LAK on r²SCAN geometries gives an O atom (bonded to 1 In and 3 Zn; 2.94 Å from the defect) at an O vacancy (charge 0; the missing O was bonded to 2 In and 2 Zn; nearest metals In at 2.0 Å, Zn at 2.0 Å, Zn at 2.1 Å, In at 2.4 Å and Zn at 3.4 Å) in In-Zn-O in the amorphous phase (In:Zn at. ratio 1:2) (remark: such values missed their lab check; a learned potential made the glass; it may ionize in a larger cell) a quadrupole coupling C_Q of ¹⁷O of -3.91 MHz. LAK on r²SCAN geometries predicts that an O atom (bonded to 1 In and 2 Ga; 2.61 Å from the defect) at an O vacancy holding two H (charge +2; as one H on metal and a hydroxyl; the missing O was bonded to 2 In, 1 Ga and 1 Zn; nearest metals In at 2.0 Å, Zn at 2.1 Å, Ga at 2.3 Å, In at 2.8 Å and Zn at 3.2 Å) in amorphous-phase InGaZnO₄ (remark: such values missed their lab check; a learned potential made the glass) has a quadrupole coupling C_Q of ¹⁷O of 6.05 MHz. r2SCAN predicts that an O atom (bonded to 3 Ga; 2.98 Å from the defect) at an O vacancy (charge 0; the missing O was bonded to 4 Ga; nearest metals Ga at 1.5 Å, Ga at 1.8 Å, Ga at 2.3 Å, Ga at 2.3 Å and Ga at 3.4 Å) in amorphous Ga2O3 (remark: such values missed their lab check; a learned potential made the glass) has a quadrupole coupling C_Q of ¹⁷O of 5.48 MHz and a field-gradient asymmetry η of 0.20. HSE06 on r²SCAN geometries predicts that an O atom (bonded to 1 Ga and 2 Zn; 2.74 Å from the defect) at interstitial H (charge -1; as H on metal; nearest metals Ga at 1.6 Å, Zn at 2.0 Å, Ga at 2.6 Å, Ga at 2.9 Å and Ga at 3.0 Å) in amorphous In-Ga-Zn oxide (In:Ga:Zn = 1:3:2) (remark: such values missed their lab check; a learned potential made the glass; usually not the lowest form at this charge) has a quadrupole coupling C_Q of ¹⁷O of 4.62 MHz. r²SCAN with semicore states predicts that an O atom (bonded to 1 In and 2 Ga at 1.81 to 2.16 Å) in In-Ga-O in the amorphous phase (In:Ga at. ratio 1:1) (quenched structure 3, no defects) (remark: such values missed their lab check; a learned potential made the glass) has a quadrupole coupling C_Q of ¹⁷O of 4.22 MHz. r2SCAN gives an O atom (bonded to 1 Ga and 3 Zn; 3.00 Å from the defect) at an O vacancy holding two H (charge +2; as one H on metal and a hydroxyl; the missing O was bonded to 1 In, 1 Ga and 2 Zn; nearest metals Zn at 1.8 Å, Zn at 2.0 Å, Ga at 2.2 Å, In at 2.9 Å and Zn at 3.3 Å) in In-Ga-Zn oxide (amorphous, 2:1:2 metal atomic ratio) (remark: such values missed their lab check; a learned potential made the glass) a quadrupole coupling C_Q of ¹⁷O of 2.54 MHz and a field-gradient asymmetry η of 0.82. HSE06 on r²SCAN geometries predicts that an O atom (bonded to 1 Ga and 2 Zn; 2.83 Å from the defect) at an O vacancy holding two H (charge 0; as two H on metals; the missing O was bonded to 1 In and 3 Zn; nearest metals Zn at 1.9 Å, Zn at 2.1 Å, Zn at 2.3 Å, In at 2.6 Å and Zn at 3.1 Å) in In-Ga-Zn oxide (amorphous, 1:1:4 metal atomic ratio) (remark: such values missed their lab check; a learned potential made the glass) has a quadrupole coupling C_Q of ¹⁷O of 4.18 MHz. LAK on r²SCAN geometries predicts that an O atom (bonded to 1 In and 3 Zn; 3.24 Å from the defect) at interstitial H (charge +1; as a hydroxyl; nearest metals Zn at 2.2 Å, Zn at 2.5 Å, Zn at 2.5 Å, In at 2.7 Å and Zn at 3.1 Å) in In-Ga-Zn oxide (amorphous, 1:1:2 metal atomic ratio) (remark: such values missed their lab check; a learned potential made the glass) has a quadrupole coupling C_Q of ¹⁷O of 0.86 MHz. r2SCAN gives an O atom (bonded to 3 In; 3.33 Å from the defect) at interstitial H (charge -1; as H on metal; nearest metals Zn at 1.7 Å, In at 1.9 Å, In at 3.0 Å, In at 3.3 Å and Ga at 3.4 Å) in In-Ga-Zn oxide (amorphous, 3:1:1 metal atomic ratio) (remark: such values missed their lab check; a learned potential made the glass; usually not the lowest form at this charge) a quadrupole coupling C_Q of ¹⁷O of 5.70 MHz and a field-gradient asymmetry η of 0.32. HSE06 on r²SCAN geometries gives an O atom (bonded to 1 In and 2 Zn; 1.50 Å from the defect) at interstitial H (charge -1; as a hydroxyl; nearest metals Zn at 2.3 Å, Zn at 2.4 Å, In at 2.7 Å, Zn at 2.7 Å and Zn at 2.8 Å) in In-Zn-O in the amorphous phase (In:Zn at. ratio 1:3) (remark: such values missed their lab check; a learned potential made the glass; it may ionize in a larger cell; metals trap two of the electrons, and in HSE06 such forms are almost never as stable as charge +1) a quadrupole coupling C_Q of ¹⁷O of 4.20 MHz. LAK on r²SCAN geometries predicts that an O atom (bonded to 4 In; 3.32 Å from the defect) at an O vacancy (charge 0; the missing O was bonded to 3 In; nearest metals In at 1.9 Å, In at 2.4 Å, In at 3.1 Å, In at 3.7 Å and In at 3.8 Å) in amorphous-phase In₂O₃ (remark: such values missed their lab check; a learned potential made the glass; the structure isn't a minimum in HSE06; it may ionize in a larger cell; includes a lasting rearrangement of the glass) has a quadrupole coupling C_Q of ¹⁷O of -2.24 MHz. LAK on r²SCAN geometries gives an O atom (bonded to 2 In and 2 Zn at 2.01 to 2.23 Å) in In-Ga-Zn oxide (amorphous, 1:3:6 metal atomic ratio) (quenched structure 1, no defects) (remark: such values missed their lab check; a learned potential made the glass) a quadrupole coupling C_Q of ¹⁷O of 2.95 MHz. r2SCAN gives an O atom (bonded to 4 Zn; 3.46 Å from the defect) at an O vacancy (charge 0; the missing O was bonded to 1 Ga and 3 Zn; nearest metals Zn at 1.5 Å, Ga at 1.7 Å, Zn at 1.8 Å, Zn at 2.5 Å and Ga at 3.3 Å) in amorphous Ga-Zn oxide (Ga:Zn = 1:1) (remark: such values missed their lab check; a learned potential made the glass) a quadrupole coupling C_Q of ¹⁷O of 1.69 MHz and a field-gradient asymmetry η of 0.72. LAK on r²SCAN geometries predicts that an O atom (bonded to 3 In and 1 Zn; 3.17 Å from the defect) at an O vacancy holding one H (charge +1; as H on metal; the missing O was bonded to 4 In; nearest metals In at 2.0 Å, In at 2.2 Å, In at 2.8 Å, In at 3.0 Å and In at 3.6 Å) in In-Zn-O in the amorphous phase (In:Zn at. ratio 5:1) (remark: such values missed their lab check; a learned potential made the glass; the sign means little, as η is near 1) has a quadrupole coupling C_Q of ¹⁷O of 3.68 MHz. LAK on r²SCAN geometries gives an O atom (bonded to 2 In, 1 Ga and 1 Zn; 3.50 Å from the defect) at an O vacancy (charge +2; the missing O was bonded to 2 In and 2 Zn; nearest metals Zn at 2.3 Å, In at 2.4 Å, Zn at 2.5 Å, In at 2.6 Å and Zn at 3.0 Å) in In-Ga-Zn oxide (amorphous, 5:1:6 metal atomic ratio) (remark: such values missed their lab check; a learned potential made the glass) a quadrupole coupling C_Q of ¹⁷O of 2.09 MHz. LAK on r²SCAN geometries gives an O atom (bonded to 2 Ga and 1 Zn; 3.58 Å from the defect) at an O vacancy (charge +2; the missing O was bonded to 1 Ga and 2 Zn; nearest metals Ga at 2.3 Å, Zn at 2.9 Å, Ga at 2.9 Å, Zn at 2.9 Å and Ga at 3.3 Å) in Ga-Zn-O in the amorphous phase (Ga:Zn at. ratio 5:1) (remark: such values missed their lab check; a learned potential made the glass) a quadrupole coupling C_Q of ¹⁷O of 4.81 MHz.